Calculated properties

DyCsS<sub>2</sub> (No. 194), hole transport by HSE -> thermoelectric power at 600 K and a carrier density of 1e+18 cm⁻³ 699 μV K⁻¹, thermoelectric power at 600 K and a carrier density of 1e+19 cm⁻³ 501 μV K⁻¹, thermoelectric power at 600 K and a carrier density of 1e+20 cm⁻³ 304 μV K⁻¹, thermoelectric power at 600 K and a carrier density of 1e+21 cm⁻³ 127 μV K⁻¹
PtZnMgO<sub>4</sub> (No. 74) by r²SCAN -> E_above_hull 0.0 meV per atom, E<sub>coh</sub> per atom 4.54 eV/atom, D<sub>calc</sub> 7.53 g/cm^3, formation enthalpy with spin-orbit coupling -1.659 eV/atom
EuGaSn (P63/mmc) by r²SCAN -> vib. free energy (50 K) 19 meV per atom, vib. free energy (100 K) 13 meV per atom, vib. free energy (200 K) -15 meV per atom, vib. free energy (298 K) -55 meV per atom, vib. free energy (600 K) -221 meV per atom, vib. free energy (1000 K) -501 meV per atom
CrCu<sub>2</sub>S<sub>4</sub> (No. 121), at 600 K by r²SCAN+rVV10 -> frequency at which the normalised accumulated lattice thermal conductivity for 100 nm crystallites reaches 50% 67 1/cm, frequency at which the normalised accumulated lattice thermal conductivity for 100 nm crystallites reaches 90% 154 1/cm
SrCuScSe3 (Cmcm), at 300 K by r²SCAN -> median mean free path of heat carriers 18 nm, median speed of heat-carrying phonons 2.2 km/s, median phonon scattering time for heat-carrying modes 7.7 ps
Sc<sub>2</sub>Te<sub>3</sub> (No. 163), CB electrons by HSE06 with spin–orbit coupling -> thermoelectric power at 900 K and a carrier density of 1e+18 cm⁻³ 191 μV K⁻¹, thermoelectric power at 900 K and a carrier density of 1e+19 cm⁻³ -132 μV K⁻¹, thermoelectric power at 900 K and a carrier density of 1e+20 cm⁻³ -330 μV K⁻¹, thermoelectric power at 900 K and a carrier density of 1e+21 cm⁻³ -140 μV K⁻¹
PtS<sub>2</sub> (No. 166), CB electrons by r²SCAN with spin–orbit coupling (remark: The undoped crystal's own electrons and holes change the coefficient by 10 μV/K or more up to 10¹⁸ per cm³ at 900 K, and the second set's often at heavier doping and lower temperature too. Those values hang on the gap, and on giving electrons and holes the same relaxation time. r2SCAN usually makes a gap too narrow. HSE06 gives these bands a gap of 1.77 eV) -> thermoelectric power at room temperature and a carrier density of 1e+18 cm⁻³ -591 μV K⁻¹, thermoelectric power at room temperature and a carrier density of 1e+19 cm⁻³ -394 μV K⁻¹, thermoelectric power at room temperature and a carrier density of 1e+20 cm⁻³ -208 μV K⁻¹, thermoelectric power at room temperature and a carrier density of 1e+21 cm⁻³ -77 μV K⁻¹
AgCaSb (No. 62) by HSE06 with spin–orbit coupling -> intrinsic conductivity normalised by the relaxation time τ at room temperature 0.0029 ×10¹⁸ per Ω m s, intrinsic conductivity normalised by the relaxation time τ at 600 K 0.18 ×10¹⁸ per Ω m s, intrinsic conductivity normalised by the relaxation time τ at 900 K 0.87 ×10¹⁸ per Ω m s